First-principles data

DD-r2SCAN gives C on Al's site next to Ga on Al's site in α-Al2O3 (R-3c) (in its lowest form at each charge) (remark: the supercell may bias an open shell's anisotropy; not checked against measurements) a min eig(Pij), elastic dipole tensor, q = +2, EF − E_VBM = 0 (positive for expansion) of 0.1 eV, a middle eigenvalue of the elastic dipole tensor, charge state +2, EF at the valence band maximum (positive for lattice expansion) of 1.7 eV and a largest eigenvalue of the defect force-dipole tensor at charge +2, with the Fermi level at the valence band edge (positive when the defect expands the lattice) of 27.9 eV.
r2SCAN gives a fluorine–fluorine defect pair (F_O–F_O) in hexagonal GeO2 (ground-state configuration in each charge state) (remark: the pair may not be bound; not checked against measurements) a min eig(Pij), elastic dipole tensor, q = +2, EF − E_VBM = 0 (positive for expansion) of -3.1 eV, a middle eigenvalue of the elastic dipole tensor, charge state +2, EF at the valence band maximum (positive for lattice expansion) of 0.0 eV and a largest eigenvalue of the defect force-dipole tensor at charge +2, with the Fermi level at the valence band edge (positive when the defect expands the lattice) of 2.2 eV.
DD-r2SCAN predicts that a hydrogen–yttrium defect pair (H_i–Y_Hf) in baddeleyite-type HfO2 (ground-state configuration in each charge state) (remark: the supercell may bias an open shell's anisotropy; not checked against measurements) has a min eig(Pij), elastic dipole tensor, q = +1, EF − E_VBM = 0 (positive for expansion) of 5.7 eV, a middle eigenvalue of the elastic dipole tensor, charge state +1, EF at the valence band maximum (positive for lattice expansion) of 11.4 eV and a largest eigenvalue of the defect force-dipole tensor at charge +1, with the Fermi level at the valence band edge (positive when the defect expands the lattice) of 14.8 eV.
DD-r2SCAN predicts that a calcium–calcium defect pair (Ca_Ga–Ca_Ga) in GaN (ground-state configuration in each charge state) (remark: the pair may not be bound; not checked against measurements) has a min eig(Pij), elastic dipole tensor, q = -2, EF − E_VBM = 0 (positive for expansion) of 25.6 eV, a middle eigenvalue of the elastic dipole tensor, charge state -2, EF at the valence band maximum (positive for lattice expansion) of 31.5 eV and a largest eigenvalue of the defect force-dipole tensor at charge -2, with the Fermi level at the valence band edge (positive when the defect expands the lattice) of 31.6 eV.
r2SCAN gives a titanium–sulfur defect pair (Ti_Si–S_C) in 4H-SiC (ground-state configuration in each charge state) (remark: not checked against measurements) a min eig(Pij), elastic dipole tensor, q = +1, EF − E_VBM = 0 (positive for expansion) of 7.6 eV, a middle eigenvalue of the elastic dipole tensor, charge state +1, EF at the valence band maximum (positive for lattice expansion) of 26.7 eV and a largest eigenvalue of the defect force-dipole tensor at charge +1, with the Fermi level at the valence band edge (positive when the defect expands the lattice) of 28.5 eV.
DD-r2SCAN predicts that a titanium–aluminum defect pair (Ti_Hf–Al_Zr) in HfZrO4 (Pc) (ordered alloy, ground-state structure in each charge state) (remark: the supercell may bias an open shell's anisotropy; not checked against measurements) has a min eig(Pij), elastic dipole tensor, q = -2, EF − E_VBM = 0 (positive for expansion) of -8.4 eV, a middle eigenvalue of the elastic dipole tensor, charge state -2, EF at the valence band maximum (positive for lattice expansion) of -1.2 eV and a largest eigenvalue of the defect force-dipole tensor at charge -2, with the Fermi level at the valence band edge (positive when the defect expands the lattice) of 4.9 eV.